| Crystal | Space group | System | Method | Remark | Result |
|---|---|---|---|---|---|
| tetragonal PtAgCu3 | I4mm | neutral Cu vacancy defect (next to 9 Cu and 4 Pt), 45-atom cell | r2SCAN+D3(BJ) | - | DOS within ~0.4 eV of E_F 0.339 states/eV per atom |
| trigonal Y6MnAs2 | P31m | P dopant on an As site, 1 in 6 | MACE-MPA-0 (machine-learned potential) | - | substitution energy E_sub 0.04 eV |
| Zr2CoGe2 | C2/m | - | mTASK | - | DOS within ~0.4 eV of E_F 0.584 states/eV per atom |
| orthorhombic ordered Hf0.5Ti0.5ZrCoSi2 | C222 | - | SevenNet-l3i5 (machine-learned potential) | - | maximum zone-centre vibrational frequency of the computational cell 458.2 1/cm; mixing energy relative to HfZrCoSi2 and TiZrCoSi2 in the I-4m2 structure 5.949 meV atom⁻¹ |
| rhombohedral V2ZnN(11-20) slab | R-3m | 4.3 Å film | r2SCAN | - | DOS within ~0.2 eV of E_F 0.636 states/eV per atom |
| trigonal Sr2MgS3(10-10) slab | P-3m1 | 7.0 Å film | HSE06 | - | ionization energy 5.37 eV |
| tetragonal FeCoPdNi | P4mm | - | PBEsol | without LO-TO splitting | top zone-centre optical mode 259 1/cm |
| rhombohedral InCoF6 | R-3 | Zn dopant on an In site, 1 in 4 | r2SCAN | - | total spin moment m_s of the cell 17 μB; maximum site-projected spin moment 3.317 μB |